With r²SCAN with spin–orbit coupling, we obtain for holes in BaGe2S5 in Fd-3m a peak τ-scaled power factor σS²/τ at room temperature of 15 ×10¹⁰ W/(m K² s), a peak τ-scaled power factor σS²/τ at 600 K of 27 ×10¹⁰ W/(m K² s) and a peak τ-scaled power factor σS²/τ at 900 K of 34 ×10¹⁰ W/(m K² s).
Calculations on hole transport in orthorhombic Ti3O3N2 in Cmcm, no. 63 with r²SCAN with spin–orbit coupling yield a peak τ-scaled power factor σS²/τ at room temperature of 3.7 ×10¹⁰ W/(m K² s), a peak τ-scaled power factor σS²/τ at 600 K of 11 ×10¹⁰ W/(m K² s) and a peak τ-scaled power factor σS²/τ at 900 K of 25 ×10¹⁰ W/(m K² s).
With HSE06 with spin–orbit coupling, we obtain for hole transport in trigonal SrCa2As2 in P-3m1, no. 164 a peak τ-scaled power factor σS²/τ at room temperature of 5.3 ×10¹⁰ W/(m K² s), a peak τ-scaled power factor σS²/τ at 600 K of 12 ×10¹⁰ W/(m K² s) and a peak τ-scaled power factor σS²/τ at 900 K of 22 ×10¹⁰ W/(m K² s).
Calculations on free carriers (electrons) in alpha-SmB3O6 with DFT-HSE06 yield a peak τ-scaled power factor σS²/τ at room temperature of 20 ×10¹⁰ W/(m K² s), a peak τ-scaled power factor σS²/τ at 600 K of 33 ×10¹⁰ W/(m K² s) and a peak τ-scaled power factor σS²/τ at 900 K of 40 ×10¹⁰ W/(m K² s).
With r²SCAN with spin–orbit coupling, we obtain for hole transport in cubic Y4C3 in I-43d, no. 220 (remark: The undoped crystal's own electrons and holes change the coefficient by 10 μV/K or more up to 10¹⁸ per cm³ at 900 K, and the second set's often at heavier doping and lower temperature too. Those values hang on the gap, and on giving electrons and holes the same relaxation time. r2SCAN usually makes a gap too narrow. HSE06 gives these bands a gap of 1.13 eV) a peak τ-scaled power factor σS²/τ at room temperature of 7.4 ×10¹⁰ W/(m K² s), a peak τ-scaled power factor σS²/τ at 600 K of 19 ×10¹⁰ W/(m K² s) and a peak τ-scaled power factor σS²/τ at 900 K of 31 ×10¹⁰ W/(m K² s).
Calculations on electrons in Ge7Si25 in P1 with r²SCAN with spin–orbit coupling (remark: The undoped crystal's own electrons and holes change the coefficient by 10 μV/K or more up to 10¹⁸ per cm³ at 600 K and up to 10¹⁹ at 900 K, and the second set's often at heavier doping and lower temperature too. Those values hang on the gap, and on giving electrons and holes the same relaxation time. r2SCAN usually makes a gap too narrow. HSE06 gives these bands a gap of 1.03 eV) yield a peak τ-scaled power factor σS²/τ at room temperature of 14 ×10¹⁰ W/(m K² s), a peak τ-scaled power factor σS²/τ at 600 K of 33 ×10¹⁰ W/(m K² s) and a peak τ-scaled power factor σS²/τ at 900 K of 55 ×10¹⁰ W/(m K² s).
Calculations on hole transport in rhombohedral BaSrBiSbO6 in R3, no. 146 with HSE06 with spin–orbit coupling yield a peak τ-scaled power factor σS²/τ at room temperature of 25 ×10¹⁰ W/(m K² s), a peak τ-scaled power factor σS²/τ at 600 K of 48 ×10¹⁰ W/(m K² s) and a peak τ-scaled power factor σS²/τ at 900 K of 63 ×10¹⁰ W/(m K² s).
With r²SCAN with spin–orbit coupling, we obtain for electrons in Mg2B24C in P-4n2 a peak τ-scaled power factor σS²/τ at room temperature of 6.2 ×10¹⁰ W/(m K² s), a peak τ-scaled power factor σS²/τ at 600 K of 22 ×10¹⁰ W/(m K² s) and a peak τ-scaled power factor σS²/τ at 900 K of 41 ×10¹⁰ W/(m K² s).
With r²SCAN with spin–orbit coupling, we obtain for free carriers (electrons) in orthorhombic CaTiS3 in Pnma, no. 62 (remark: The undoped crystal's own electrons and holes change the coefficient by 10 μV/K or more up to 10¹⁸ per cm³ at 600 K and up to 10¹⁹ at 900 K, and the second set's often at heavier doping and lower temperature too. Those values hang on the gap, and on giving electrons and holes the same relaxation time. r2SCAN usually makes a gap too narrow. HSE06 gives these bands a gap of 1.00 eV) a peak τ-scaled power factor σS²/τ at room temperature of 24 ×10¹⁰ W/(m K² s), a peak τ-scaled power factor σS²/τ at 600 K of 51 ×10¹⁰ W/(m K² s) and a peak τ-scaled power factor σS²/τ at 900 K of 73 ×10¹⁰ W/(m K² s).
With HSE06 with spin–orbit coupling, we obtain for hole transport in monoclinic SiP2O7 (remark: The holes are so heavy that they may hop rather than move in bands, which the calculation assumes) a peak τ-scaled power factor σS²/τ at room temperature of 6.9 ×10¹⁰ W/(m K² s), a peak τ-scaled power factor σS²/τ at 600 K of 6.3 ×10¹⁰ W/(m K² s) and a peak τ-scaled power factor σS²/τ at 900 K of 5.8 ×10¹⁰ W/(m K² s).
Calculations on holes in Sr3ZnPtO6 in R-3c with r²SCAN with spin–orbit coupling yield a peak τ-scaled power factor σS²/τ at room temperature of 13 ×10¹⁰ W/(m K² s), a peak τ-scaled power factor σS²/τ at 600 K of 12 ×10¹⁰ W/(m K² s) and a peak τ-scaled power factor σS²/τ at 900 K of 9.8 ×10¹⁰ W/(m K² s).
With r²SCAN with spin–orbit coupling, we obtain for free carriers (electrons) in hexagonal perovskite Ba5Ta4O15 a maximum power factor divided by relaxation time at room temperature with a Seebeck coefficient magnitude of at least 100 μV/K of 4.3 ×10¹⁰ W/(m K² s).
Calculations on hole transport in monoclinic Ag2MgSiSe3S in Cm, no. 8 with HSE06 with spin–orbit coupling yield a peak τ-scaled power factor σS²/τ at room temperature of 13 ×10¹⁰ W/(m K² s), a peak τ-scaled power factor σS²/τ at 600 K of 29 ×10¹⁰ W/(m K² s) and a peak τ-scaled power factor σS²/τ at 900 K of 39 ×10¹⁰ W/(m K² s).
Calculations on free carriers (electrons) in triclinic C20H12FeN8Pd in P-1, no. 2 with r²SCAN with spin–orbit coupling (remark: The undoped crystal's own electrons and holes change the coefficient by 10 μV/K or more up to 10¹⁸ per cm³ at 900 K, and the second set's often at heavier doping and lower temperature too. Those values hang on the gap, and on giving electrons and holes the same relaxation time. r2SCAN usually makes a gap too narrow. HSE06 gives these bands a gap of 2.87 eV; The electrons are so heavy that they may hop rather than move in bands, which the calculation assumes) yield a peak τ-scaled power factor σS²/τ at room temperature of 1.7 ×10¹⁰ W/(m K² s), a peak τ-scaled power factor σS²/τ at 600 K of 0.99 ×10¹⁰ W/(m K² s) and a peak τ-scaled power factor σS²/τ at 900 K of 0.83 ×10¹⁰ W/(m K² s).
With HSE06 with spin–orbit coupling, we obtain for hole transport in monoclinic SrAg2SnSe2S2 in C2, no. 5 a peak τ-scaled power factor σS²/τ at room temperature of 3.0 ×10¹⁰ W/(m K² s), a peak τ-scaled power factor σS²/τ at 600 K of 8.1 ×10¹⁰ W/(m K² s) and a peak τ-scaled power factor σS²/τ at 900 K of 15 ×10¹⁰ W/(m K² s).
Calculations on electrons in chalcopyrite AgInSe2 in I-42d with r²SCAN with spin–orbit coupling (remark: The undoped crystal's own electrons and holes change the coefficient by 10 μV/K or more up to 10¹⁸ per cm³ at 600 K and up to 10¹⁸ at 900 K, and the second set's often at heavier doping and lower temperature too. Those values hang on the gap, and on giving electrons and holes the same relaxation time. r2SCAN usually makes a gap too narrow. HSE06 gives these bands a gap of 0.90 eV) yield a peak τ-scaled power factor σS²/τ at room temperature of 0.95 ×10¹⁰ W/(m K² s), a peak τ-scaled power factor σS²/τ at 600 K of 2.7 ×10¹⁰ W/(m K² s) and a peak τ-scaled power factor σS²/τ at 900 K of 5.0 ×10¹⁰ W/(m K² s).